Simulation summary

* trigonal La2Ag3NiAl2 [P3m1, trigonal], lattice fixed to that of La2Pd3NiAl2: DFT-PBEsol resistivity from phonons at 300 K (in the basal plane) 33.68 μΩ cm, resistivity from phonons at 300 K (along c) 143.9 μΩ cm, electron-phonon coupling constant λ 0.742, electrons' mean free path at 300 K 3.538 nm